DFT results

rhombohedral RaMoF6 [R-3m, No. 166], -1% equibiaxial strain in (11-20); r2SCAN; magnetic moment per atom: 0.2 μ_B/atom
tetragonal Fe2WCSn [P4/mmm, No. 123], -1% equibiaxial strain in (001); LDA; magnetic moment per atom: 0.4 μ_B/atom
rhombohedral Co4Ag3 [R-3m, No. 166], +0.75% uniaxial deformation along [11-20]; PBEsol; magnetic moment per atom: 1.0 μ_B/atom
Heusler MnCu2Sb; LDA; magnetic moment per atom: 0.9 μ_B/atom